{"formula": "O1 Zn1", "case": "N(O)-V(Zn), charge +1, spin 1, about C1 symmetry, nucleus: Zn with 3 O at 1.93 to 1.96 Å and 1 N at 2.19 Å, 2.19 Å from the atom with the most spin", "xc": "DFT-HSE06", "remark": "the isotropic part lacks core polarization", "⁶⁷Zn isotropic hyperfine interaction A_iso [MHz]": 15.8, "Zn-67 anisotropic HFCC A_dip (A∥ = A_iso + 2A_dip) [MHz]": 2.46}